Computed values

Formula, Space group, System, Method, Remark, N(E) within ~0.4 eV of EF [states/eV per atom]
Ca2TiRh4As3, P-4m2, -, DFT (LDA), -, 0.614
In3Al2As5, C2/m, "neutral In vacancy (site 2 of 2), 30-atom cell", DFT-r2SCAN, -, 0.475
Sc2AuAl3, R-3m, "neutral Au_{Sc}, simulation box of 24 atoms", DFT-HSE06, -, 0.493
Mg2RuSn, P63/mmc, "neutral Sn-on-Mg antisite, 32-atom cell", DFT-r2SCAN, "doubtful: the average over energy may be far from the value at the Fermi level itself, and can even change the other way", 0.542